DFT results

## freestanding Hf0.5Zr0.5O2 membrane with (100) faces and 6 cation layers, derived from the polar oIII polymorph (Pca2_1), P ∥ c, alternating Hf/Zr planes, 2 NH3(ads)/26 Å² on each face
one-shot HSE06 on r²SCAN+rVV10 orbitals and geometries results
remark: not checked against measurements; the bare film is only metastable
energy change from the bare film (per NH3 taken up, negative if favorable): -0.678 eV

## freestanding HfO2 membrane with (010) faces and 4 cation layers, derived from the polar oIII polymorph (Pca2_1), polarization along c, H2O adsorbed on both sides, 2 per side per 26 Å² surface cell
PBEsol on r²SCAN+rVV10 geometries results
remark: the same calculation in r2SCAN+rVV10 missed its lab check; the bare film is only metastable
energy change from the bare film (per H2O taken up, negative if favorable): -1.726 eV